Computed values

formula, space group, system, functional, net magnetic moment of the simulation cell (spin only) [μB], largest local spin magnetic moment μ_spin [μB]
Zn2SiO5, Imm2, "Ga atom occupying a Si lattice site (Ga_{Si}), 1/4 substitution", MS1, 1, 0.199